First-principles data

With DFT (PBEsol), we obtain for orthorhombic CaMg₂Te₃ (space group Cmcm) an energy of formation of -1.00 eV/atom.
With DFT (PBEsol), we obtain for Cs2Li2HfSe4 (space group C222) an energy of formation of -1.32 eV/atom.
With DFT (LDA), we obtain for hexagonal Ru₃Ir (space group P6̄m2) an energy of formation of -0.03 eV/atom.
With SCAN, we obtain for Zr2MoTiSi4 (space group Pm) (remark: doubtful: it includes the strain energy of another functional's geometry) an energy of formation of -0.67 eV/atom.
Calculations on rhombohedral In₃GaAsBi₃ (space group R3m) with DFT (PBEsol) yield an energy of formation of 0.03 eV/atom.
With DFT (r2SCAN), we obtain for cubic LiMgPtSb (space group F4̄3m) an energy of formation of -0.66 eV/atom.
Calculations on HgSnSe2 (space group P4/mmm) with SevenNet-l3i5 (machine-learned potential) yield an energy of formation of -0.26 eV/atom.
Calculations on rhombohedral FrBiCl₆ (space group R3̄) with PET-MAD-S 1.6 (machine-learned potential) yield an energy of formation of -1.16 eV/atom.
Calculations on LaYSb2B2N2 (space group P4mm) with DFT (r2SCAN) yield an energy of formation of -0.47 eV/atom.
Calculations on rhombohedral Al₅N₂AsSb₂ (space group R3m) with DFT (PBEsol) yield an energy of formation of -0.30 eV/atom.
With SevenNet-0+D3(BJ) (machine-learned potential), we obtain for rhombohedral ordered Cd₀.₈Hg₀.₂S₀.₆Te₀.₄ (space group R3m) an energy of formation of -0.43 eV/atom.
Calculations on orthorhombic MgPtH₄ (space group Immm) with DFT (r2SCAN) yield an energy of formation of -0.30 eV/atom.
With DFT (PBEsol), we obtain for orthorhombic ordered Sr₀.₅Ca₀.₅NiAgSi₂ (space group C222) an energy of formation of -0.41 eV/atom.
Calculations on hexagonal ordered Mg₂PtIn₀.₅Al₀.₅ (space group P6̄m2) with hybrid DFT (HSE06) yield an energy of formation of -0.70 eV/atom.
Calculations on tetragonal ordered KLiS₀.₅Se₀.₅ (space group P4mm) with DFT (r2SCAN) yield an energy of formation of -1.43 eV/atom.
Calculations on orthorhombic MgRuGa (space group Cmcm) with optB88-vdW (remark: doubtful: it includes the strain energy of another functional's geometry) yield an energy of formation of -0.24 eV/atom.
Calculations on monoclinic ordered GaI₀.₅Br₀.₅ (space group C2/m) with r²SCAN+D3(BJ) yield an energy of formation of -0.66 eV/atom.
With PET-OMAD-S (machine-learned potential), we obtain for hexagonal BaPtSe (space group P6₃/mmc) an energy of formation of -1.14 eV/atom.
Calculations on trigonal Nb₃ZrS₅Te₃ (space group P3m1) with r²SCAN+D3(BJ) yield an energy of formation of -1.07 eV/atom.
With DFT (r2SCAN), we obtain for orthorhombic Cs₂TeS₂ (space group Cmc2₁) an energy of formation of -1.03 eV/atom.
With DFT (PBEsol), we obtain for rhombohedral Sb₃GaAlN₅ (space group R3m) (remark: doubtful: two programs disagree under PBEsol) an energy of formation of 0.09 eV/atom.
With rVV10, we obtain for rhombohedral C₅P₄ (space group R3c) an energy of formation of 1.02 eV/atom.
With DFT (r2SCAN), we obtain for rhombohedral WAl₅ (space group R3̄c) an energy of formation of -0.17 eV/atom.
With DFT (PBEsol), we obtain for rhombohedral RbScTe₂ (space group R3̄m) an energy of formation of -1.24 eV/atom.